Crystal	Space group	System	Method	Valence band maximum below the vacuum level [eV]
yavapaiite-type BaGe(PO$_4$)$_2$	-	(11$\bar{2}$) surface plane	r²SCAN	7.56
orthorhombic ordered Cd$_{0.5}$Zn$_{0.5}$Sb	No. 19	(001) surface plane	r2SCAN+rVV10	4.61
CuBC4N4	P-43m	(110) surface	r2SCAN+rVV10	7.26
hexagonal Ba$_3$Co(CN)$_3$	No. 176	(10$\bar{1}$0) surface plane, treated as non-magnetic	r²SCAN	1.84
BaPdS2	Cmcm	(110) surface	r2SCAN+rVV10	3.44
monoclinic BaWN$_3$	No. 12	(111) surface plane	r²SCAN	4.19
gamma-yttrium disilicate	No. 14	(010) surface plane	r²SCAN	6.66
CsBrF4	Immm	(100) surface	r2SCAN+rVV10	6.67